Calculated properties

Compound; Space group; Theory; Bulk modulus [GPa]; observed
V5Mo4Au; P4/mmm; r²SCAN; 214; -
Cu2CoMn3(PO4)6; P1; r2SCAN+U; 137; -
CaF2; Fm-3m; r²SCAN; 90; bulk modulus 86 GPa (from single-crystal elastic constants)
BaMgCoGa2; P4/mmm; r²SCAN; 59; -